We ran DFT (PBE) on the (001) alpha-cristobalite GeO₂ surface (P4₁2₁2, No. 92) (9.1 Å thick) and found that its electron affinity χ is 6.0 eV. We ran DFT (PBEsol) on ScTaO₄ (Pc, No. 7) and found that its cell volume per atom is 11 Å³/atom. When the (100) surface plane of cohenite (Fe₃C) (12.5 Å thick) is calculated with DFT (PBE), the total magnetic moment per atom is 1.5 Bohr magnetons per atom. When a neutral S vacancy (next to 2 Mo and 1 Re) in a sheet of MoReS4 (36-atom cell, from the pure elements) is calculated with PW91, the defect formation enthalpy ΔHf is 1.3 eV. We ran PBEsol+D3(BJ) on the neutral aluminum self-interstitial in zinc-blende AlAs (F4̄3m, No. 216) (supercell of 32 atoms, under arsenic-rich conditions) (remark: doubtful: it includes the strain energy of another functional's geometry) and found that its defect formation enthalpy ΔHf is 4.2 eV. We ran r2SCAN meta-GGA on the (110) RhCo₄ surface (I4/m, No. 87) (11.9 Å thick) (remark: doubtful: it includes the strain energy of another functional's geometry) and found that its surface energy σ is 2.6 J m⁻². We ran DFT (PBE) on a neutral vacancy on the platinum sublattice in L12 MnPt₃ (32-atom simulation cell) and found that its near-Fermi-level density of states (DOS, window half-width ≈ 0.4 eV) is 0.852 states/eV per atom, its spin polarization around the Fermi energy is 29.35 % and its max. atomic spin moment ms is 3.817 μB. When a neutral Y-on-Lu antisite in Lu2YN3 (Immm) (30-atom cell, from the pure elements) is calculated with DFT (PBE) (remark: doubtful), the defect formation enthalpy ΔHf is 0.1 eV. When a sheet of delta-GaSe (P63mc) (3 layers) is calculated with PET-OMat-S+D3(BJ) (machine-learned potential), the cleavage energy Ecl is 0.3 J m⁻². We ran r2SCAN meta-GGA on an aluminum atom occupying a magnesium lattice site (next to 6 Se) in Mg₃SSe₂ (P3̄m1, No. 164) (16.7% Al doping) and found that its a-axis length is 3.790 Å, its cell length c is 9.350 Å, its average distance from the dopant site to its 6 nearest neighbors is 2.683 Å and its ΔV/V (per-atom volumes) is -0.117 %. When the (110) CoNiAl₂ surface (P4/mmm, No. 123) (4.1 Å thick) is calculated with DFT (PBEsol), the near-Fermi-level density of states (DOS, window half-width ≈ 0.2 eV) is 0.818 states/eV per atom and the max. atomic spin moment ms is 0.001 μB. When the (010) GaBO₂S surface (Ima2, No. 46) (18.0 Å thick) is calculated with DFT-LDA, the calculated minimum direct band gap is 1.105 eV.